Calculated properties

Within r2SCAN + SOC, conduction electrons in Li2Nb4O11 (space group C2/m, monoclinic) is found to have an absolute Seebeck coefficient S(T = 300 K) at doping level N = 1e+18 cm⁻³ of -617 μV K⁻¹, an absolute Seebeck coefficient S(T = 300 K) at doping level N = 1e+19 cm⁻³ of -418 μV K⁻¹, an absolute Seebeck coefficient S(T = 300 K) at doping level N = 1e+20 cm⁻³ of -221 μV K⁻¹ and an absolute Seebeck coefficient S(T = 300 K) at doping level N = 1e+21 cm⁻³ of -51 μV K⁻¹. Holes in BaPd2As2 (space group P4/mmm) was studied in r2SCAN + SOC (remark: The undoped crystal's own electrons and holes change the coefficient by 10 μV/K or more up to 10²¹ per cm³ at 300 K, up to 10²¹ at 600 K and up to 10²¹ at 900 K, and the second set's often at heavier doping and lower temperature too. Those values, of which some even have their sign reversed, hang on the overlap, and on giving electrons and holes the same relaxation time. r2SCAN can close a real gap), where its absolute Seebeck coefficient S(T = 600 K) at doping level N = 1e+18 cm⁻³ equals -12 μV K⁻¹, its absolute Seebeck coefficient S(T = 600 K) at doping level N = 1e+19 cm⁻³ equals -13 μV K⁻¹, its absolute Seebeck coefficient S(T = 600 K) at doping level N = 1e+20 cm⁻³ equals -13 μV K⁻¹ and its absolute Seebeck coefficient S(T = 600 K) at doping level N = 1e+21 cm⁻³ equals -16 μV K⁻¹.